Compound  Symmetry  Functional  Bulk modulus [GPa]  experiment
cubic Cs2IBr  Fm-3m, cubic  SevenNet-l3i5 (machine-learned potential)  10  -
Cu  -  DFT (PBE)  138  bulk modulus = 140 GPa (cold-drawn)
orthorhombic Fe2PtCo  Cmmm, orthorhombic  EAM (force field)  171  -
InGa3AlP5  R3m  GFN1-xTB (tight binding)  71  -
NaBi2  Fd-3m  DFT-LDA  38  -
rhombohedral NbSiC2  R3m, rhombohedral  PET-OMAD-S (machine-learned potential)  196  -
rhombohedral TiCrC2  R-3m, rhombohedral  SevenNet-l3i5 (machine-learned potential)  251  -
rhombohedral InGa6Sb7  R3m, rhombohedral  PET-OMAD-S (machine-learned potential)  46  -